Formula; Space group; Case; observed; Functional; Workfunction [eV]
delta′-niobium nitride(112̄0) surface; P6₃/mmc; 10.4 Å film; NbN (phase not stated): work function 3.92 eV; GGA-PBE; 3.9
CoCu; P-6m2; (11-20) surface, 6.2 Å film; -; GGA-PBEsol; 4.0
tetragonal rutile vanadium dioxide(001) surface; -; 4.1 Å film; VO2 (P21/c): work function 4.81 eV; WC; 4.5
MgIn(101) surface; P4/mmm; 13.1 Å film; -; PBE+D3(BJ); 3.8
MnNiP(010) surface; Pnma; 5.2 Å film; -; DFT-LDA; 5.0
Cu; Fm-3m; (110) surface, 6.3 Å film; work function 4.5 eV (single crystal, (110) face, angle-resolved photoemission); GGA-PBE; 4.3
B2 rhodium aluminide(110) surface; Pm3̄m; 10.6 Å film; -; optB88-vdW; 5.1
IrNiSi₂; -; film, in (010) orientation,, about 12 Å thick (on the ordered crystal's own axes), with Pt for the outermost Ir; -; RPBE; 4.5